Task: estimate the HSE06 on r²SCAN geometries result for an O atom (bonded to 4 In; 3.06 Å from the defect) at an O vacancy holding two H (charge +2; as one H on metal and a hydroxyl; the missing O was bonded to 4 In; nearest metals In at 2.0 Å, In at 2.3 Å, In at 2.4 Å, In at 2.9 Å and In at 4.0 Å) in amorphous In2O3 (remark: such values missed their lab check; a learned potential made the glass; the sign means little, as η is near 1).
Answer: quadrupole coupling C_Q of ¹⁷O 3.26 MHz

Task: estimate the LAK on r²SCAN geometries result for an O atom (bonded to 2 In, 1 Ga and 1 Zn at 1.98 to 2.22 Å) in amorphous In-Ga-Zn oxide (In:Ga:Zn = 2:1:3) (defect-free, quenched sample 3) (remark: such values missed their lab check; a learned potential made the glass).
Answer: quadrupole coupling C_Q of ¹⁷O 3.77 MHz

Task: estimate the HSE06 on r²SCAN geometries result for an O atom (bonded to 3 Ga; 3.62 Å from the defect) at an O vacancy (charge +2; the missing O was bonded to 3 Ga; nearest metals Ga at 2.3 Å, Ga at 2.3 Å, Ga at 2.5 Å, Ga at 3.1 Å and Ga at 3.1 Å) in amorphous Ga2O3 (remark: such values missed their lab check; a learned potential made the glass).
Answer: quadrupole coupling C_Q of ¹⁷O 3.55 MHz

Q: What does LAK on r²SCAN geometries give for an O atom (bonded to 2 Ga and 2 Zn; 3.61 Å from the defect) at interstitial H (charge +1; as a hydroxyl; nearest metals Ga at 2.4 Å, Zn at 2.6 Å, Zn at 2.6 Å, Ga at 2.6 Å and Zn at 2.7 Å) in amorphous Ga-Zn oxide (Ga:Zn = 1:1) (remark: such values missed their lab check; a learned potential made the glass)?
A: The quadrupole coupling C_Q of ¹⁷O is 4.50 MHz.